First-principles data

According to DD-RSH-CAM, Mn at an interstitial site (Mn_i) in ordered In0.5Al0.5P (No. 115) (remark: this charge state isn't settled) has a closest manganese–phosphorus distance, charge state +2 of 2.45 Å and a closest manganese–phosphorus distance, charge state +1 of 2.44 Å.